Simulation summary

When trigonal Y₃Ag₂Ir in P-3m1, trigonal is calculated with LDA (VWN) (remark: doubtful: it includes the strain energy of another functional's geometry), the excess enthalpy over a mechanical mixture of Pm-3m YIr and Pm-3m YAg is -34.94 meV per atom.